- solid FeTi2(OiPr)9Cl, disordered molecular crystal modeled as ordered, space group P-1, 2 formula units in the primitive cell: rev-vdW-DF2 mean Fe-Cl bond length 2.231 Å, mean Ti-O bond length 1.994 Å, mean Fe-O bond length 2.112 Å, mean bridged Fe-Ti distance 2.995 Å, mean bridged Ti-Ti distance 3.076 Å, shortest intermolecular H-H contact 2.16 Å
- solid Fe(C12H28N2)Cl2 (C12H28N2 has SMILES CN(CCN(C)C(C)(C)C)C(C)(C)C), C2/c molecular crystal with 2 formula units in the primitive unit cell: rev-vdW-DF2 mean Fe-Cl bond length 2.244 Å, mean Fe-N bond length 2.183 Å, shortest intermolecular Cl-H contact 2.76 Å, shortest intermolecular H-H contact 2.24 Å, shortest intermolecular Cl-C contact 3.48 Å, shortest intermolecular Fe-C contact 4.28 Å